Computed values

formula	symmetry	theory	result
monoclinic K3SiPo3	C2/m, #12	r²SCAN+rVV10	mean atoms-in-molecules (AIM) charge on K 0.78 e; mean atoms-in-molecules (AIM) charge on Si 0.39 e; mean atoms-in-molecules (AIM) charge on Po -0.91 e
CsTlZrCl6	P-31c	r²SCAN+rVV10	mean atoms-in-molecules (AIM) charge on Cs 0.89 e; mean atoms-in-molecules (AIM) charge on Tl 0.79 e; mean atoms-in-molecules (AIM) charge on Zr 2.46 e; mean atoms-in-molecules (AIM) charge on Cl -0.69 e
cubic Cs2LiY(BH4)6	Fm-3, #202	r2SCAN	mean atoms-in-molecules (AIM) charge on Cs 0.90 e; mean atoms-in-molecules (AIM) charge on Li 0.93 e; mean atoms-in-molecules (AIM) charge on Y 2.13 e; mean atoms-in-molecules (AIM) charge on B 1.81 e; mean atoms-in-molecules (AIM) charge on H -0.65 e
tetragonal MnNi2AuN	P4/mmm, #123	r2SCAN	mean atoms-in-molecules (AIM) charge on Mn 1.18 e; mean atoms-in-molecules (AIM) charge on Ni 0.48 e; mean atoms-in-molecules (AIM) charge on Au -0.78 e; mean atoms-in-molecules (AIM) charge on N -1.37 e
hexagonal Mo4GaGeC2	P-6m2, #187	r2SCAN	mean atoms-in-molecules (AIM) charge on Mo 0.93 e; mean atoms-in-molecules (AIM) charge on Ga -0.27 e; mean atoms-in-molecules (AIM) charge on Ge -0.48 e; mean atoms-in-molecules (AIM) charge on C -1.48 e
cubic NiBi3	Im-3, #204	r²SCAN+rVV10	mean atoms-in-molecules (AIM) charge on Ni -0.26 e; mean atoms-in-molecules (AIM) charge on Bi 0.09 e
LiCe2TiO6	P21/c	r²SCAN+U	mean atoms-in-molecules (AIM) charge on Li 0.90 e; mean atoms-in-molecules (AIM) charge on Ce 2.31 e; mean atoms-in-molecules (AIM) charge on Ti 2.33 e; mean atoms-in-molecules (AIM) charge on O -1.31 e
rhombohedral W9C4	R32, #155	r2SCAN	mean atoms-in-molecules (AIM) charge on W 0.78 e; mean atoms-in-molecules (AIM) charge on C -1.76 e
tetragonal Ca2Pd4GaGe3	P-4m2, #115	r2SCAN	mean atoms-in-molecules (AIM) charge on Ca 1.44 e; mean atoms-in-molecules (AIM) charge on Pd -0.77 e; mean atoms-in-molecules (AIM) charge on Ga 0.30 e; mean atoms-in-molecules (AIM) charge on Ge -0.03 e
hexagonal La3AgAl3Si2	P-62m, #189	r2SCAN	mean atoms-in-molecules (AIM) charge on La 1.33 e; mean atoms-in-molecules (AIM) charge on Ag -1.47 e; mean atoms-in-molecules (AIM) charge on Al 0.31 e; mean atoms-in-molecules (AIM) charge on Si -1.73 e
triclinic La3(BO3)S3	P-1, #2	r2SCAN	mean atoms-in-molecules (AIM) charge on La 2.05 e; mean atoms-in-molecules (AIM) charge on B 2.40 e; mean atoms-in-molecules (AIM) charge on O -1.55 e; mean atoms-in-molecules (AIM) charge on S -1.29 e
orthorhombic CaCuF4	Pnc2, #30	r²SCAN+U	mean atoms-in-molecules (AIM) charge on Ca 1.70 e; mean atoms-in-molecules (AIM) charge on Cu 1.45 e; mean atoms-in-molecules (AIM) charge on F -0.79 e
C14H15BrINO2	P-1	r²SCAN+rVV10	mean atoms-in-molecules (AIM) charge on C 0.19 e; mean atoms-in-molecules (AIM) charge on H 0.07 e; mean atoms-in-molecules (AIM) charge on O -1.20 e; mean atoms-in-molecules (AIM) charge on N -1.36 e; mean atoms-in-molecules (AIM) charge on I 0.18 e; mean atoms-in-molecules (AIM) charge on Br -0.10 e
monoclinic AgPuRuO6	C2/c, #15	r²SCAN+U	mean atoms-in-molecules (AIM) charge on Ag 1.07 e; mean atoms-in-molecules (AIM) charge on Pu 2.57 e; mean atoms-in-molecules (AIM) charge on Ru 2.07 e; mean atoms-in-molecules (AIM) charge on O -0.95 e
rhombohedral Ce2Ir5B2	R-3m, #166	r2SCAN	mean atoms-in-molecules (AIM) charge on Ce 1.53 e; mean atoms-in-molecules (AIM) charge on Ir -0.65 e; mean atoms-in-molecules (AIM) charge on B 0.10 e
tetragonal La2Pd4AgSb3	P-4m2, #115	r2SCAN	mean atoms-in-molecules (AIM) charge on La 1.63 e; mean atoms-in-molecules (AIM) charge on Pd -0.67 e; mean atoms-in-molecules (AIM) charge on Ag -0.13 e; mean atoms-in-molecules (AIM) charge on Sb -0.15 e
tetragonal Zr2RuAu	P4/mmm, #123	r2SCAN	mean atoms-in-molecules (AIM) charge on Zr 1.53 e; mean atoms-in-molecules (AIM) charge on Ru -1.65 e; mean atoms-in-molecules (AIM) charge on Au -1.42 e
triclinic MgV4S8	P-1, #2	r2SCAN	mean atoms-in-molecules (AIM) charge on Mg 1.70 e; mean atoms-in-molecules (AIM) charge on V 1.55 e; mean atoms-in-molecules (AIM) charge on S -0.99 e
Ca12MgCu6	Im-3	r2SCAN	mean atoms-in-molecules (AIM) charge on Ca 1.16 e; mean atoms-in-molecules (AIM) charge on Mg -3.07 e; mean atoms-in-molecules (AIM) charge on Cu -1.82 e
hexagonal CrV3S6	P6_322, #182	r2SCAN	mean atoms-in-molecules (AIM) charge on Cr 1.36 e; mean atoms-in-molecules (AIM) charge on V 1.43 e; mean atoms-in-molecules (AIM) charge on S -0.94 e
tetragonal NpB4	P4/mbm, #127	r2SCAN	mean atoms-in-molecules (AIM) charge on Np 1.60 e; mean atoms-in-molecules (AIM) charge on B -0.40 e
tetragonal Ni14GeSb	P4/mmm, #123	r2SCAN	mean atoms-in-molecules (AIM) charge on Ni -0.04 e; mean atoms-in-molecules (AIM) charge on Ge 0.14 e; mean atoms-in-molecules (AIM) charge on Sb 0.35 e
triclinic Ba13In2	P-1, #2	r2SCAN	mean atoms-in-molecules (AIM) charge on Ba 0.35 e; mean atoms-in-molecules (AIM) charge on In -2.25 e
AgCoInF6	P-31c	r²SCAN+U	mean atoms-in-molecules (AIM) charge on Ag 0.83 e; mean atoms-in-molecules (AIM) charge on Co 1.54 e; mean atoms-in-molecules (AIM) charge on In 2.18 e; mean atoms-in-molecules (AIM) charge on F -0.76 e